According to DFT (LDA), tetragonal NaLiTe (P4/nmm) has a harmonic average of the effective mass of holes over crystal directions of 0.444 m_0, a Hill shear modulus of 16.21 GPa, a VRH Young's modulus of 40.74 GPa, an elastic stiffness coefficient c11 of 58.12 GPa and an elastic stiffness coefficient c12 of 8.31 GPa.

According to SCAN+rVV10, RbLiZrF6 (P312) (remark: doubtful) has a harmonic average of the effective mass of holes over crystal directions of 5.436 m_0.